Formula & Space group & Method & Voigt–Reuss–Hill shear modulus [GPa] & Hill-averaged Young's modulus [GPa] & Elastic stiffness coefficient c$_{11}$ [GPa] & Elastic stiffness coefficient c$_{12}$ [GPa] & Elastic stiffness coefficient c$_{44}$ [GPa] & Poisson's ratio (Voigt–Reuss–Hill average) \\
\hline
KCsTe & F$\bar{4}$3m & MACE-MPA-0+D3(BJ) (machine-learned potential) & 3.41 & 9.45 & 21.45 & 10.27 & 2.42 & 0.388 \\